Computed values

transition-state theory on rev-vdW-DF2//r2SCAN+rVV10 (no better than guessing on published processes) predicts that the initial uptake of (benzene)(1,3-cyclohexadiene)ruthenium after the inhibitor aniline (100 Pa; a layer with a one-molecule gap in each cell wherever it stays) on bare Ru(0001) versus methylated amorphous SiO2 (a model of SiOCH), with 2.8 Si-CH3 and 1.4 OH per nm² (precursor at 10 Pa) (remark: this method missed its lab check on sticking probabilities; first steps on ideal surfaces, not a film's selectivity; one patch of a glass that a learned potential made; the limits are for a further step that takes 1 s or no time; the slab may have a lower form; this approach missed its lab check on selectivity; uptake on Ru(0001) may be too high; uptake on SiOCH is rough) has a lower limit of log10 of the uptake-rate ratio Ru(0001)/SiOCH at 150 °C of 11.1, a lower limit of log10 of the uptake-rate ratio Ru(0001)/SiOCH at 250 °C of 10.2, a lower limit of log10 of the uptake-rate ratio Ru(0001)/SiOCH at 350 °C of 9.6, a log10(uptake rate on Ru(0001) / uptake rate on SiOCH) at 150 °C, upper limit of 14.4, a log10(uptake rate on Ru(0001) / uptake rate on SiOCH) at 250 °C, upper limit of 15.4 and a log10(uptake rate on Ru(0001) / uptake rate on SiOCH) at 350 °C, upper limit of 16.1.